DFT results

Q: What does rev-vdW-DF2 give for a bilayer of WSSe (Se-W-S from the bottom) on WSSe (S-W-Se from the bottom) midway between AbA BcB and AbA CaC stacking (under +2% biaxial strain, stacking listed bottom to top, anions in uppercase) (remark: not checked against measurements; sensitive to the choice of valence shells)?
A: The energy relative to AbA BcB stacking is 15.82 meV per unit cell and the interlayer spacing between the facing atomic planes is 3.321 Å.